(1 1 0)-oriented inverse spinel In2MgS4 surface in No. 74
functional: LDA
γ_surf: 0.65 J m⁻²

(2 1 1)-oriented AlPt3 surface in No. 221
functional: r2SCAN
γ_surf: 2.02 J m⁻²

VS3 in P21/m, (102) surface
functional: r2SCAN+D4
remark: may be polar
γ_surf: 0.40 J m⁻²

(1 0 -1)-oriented Cd8Mg8Te3Se12S surface in No. 5
functional: r2SCAN
γ_surf: 0.66 J m⁻²

(0 1 1)-oriented WV2TiSb4O20 surface in No. 3
functional: r2SCAN+rVV10
γ_surf: 0.69 J m⁻²

(1 1 1)-oriented Cu3AsTe4 surface in No. 121
functional: r2SCAN+rVV10
γ_surf: 0.47 J m⁻²

(0 4 1)-oriented Zr2HfN surface in No. 36
functional: r2SCAN
γ_surf: 2.06 J m⁻²

(2 2 1)-oriented Hf3Ge2 surface in No. 127
functional: r2SCAN
γ_surf: 1.92 J m⁻²